Simulation summary

Crystal; Case; Functional; Remark; Result
the reaction Mo(CH2CHCH2)Cp(CO)2* → MoCp(CO)2* + CH2CHCH2* on Mo(110) precovered with 4.6 NH per nm²; 1.75 nm² cell; harmonic transition-state theory on optB88-vdW//rev-vdW-DF2; "the same calculation in rev-vdW-DF2 missed its lab check on clean surfaces' barriers; the barrier may be too high, as the path starts above the reactants' lowest state; the saddle has no imaginary mode on a rigid slab; may be too fast, as any rise to the separated fragments isn't counted"; "log10 of the forward rate constant in s⁻¹ (200 °C) 7.6; log10 of the forward rate constant in s⁻¹ (300 °C) 8.4; log10 of the forward rate constant in s⁻¹ (400 °C) 9.0; log10 of the reaction probability per collision from the gas (300 °C, if the layer doesn't block it) 0.0"
a-In₂O₃; "H atom (of a hydroxyl; nearest O at 0.978 and 2.55 Å; its O has In at 2.16 Å (which has 6 O), In at 2.19 Å (5 O), In at 2.63 Å (6 O); H at 1.60 Å) at two interstitial H from a split H2 (charge 0; as one H on metal and a hydroxyl; the metals nearest to either H are In at 1.9 Å, In at 2.1 Å, In at 2.6 Å, In at 2.6 Å and In at 3.1 Å)"; HSE06 on r2SCAN geometries; "such values missed their lab check, which had only other elements; a learned potential made the glass; includes a lasting rearrangement of the glass"; "quadrupole coupling C_Q of ²H 0.262 MHz; field-gradient asymmetry η 0.05"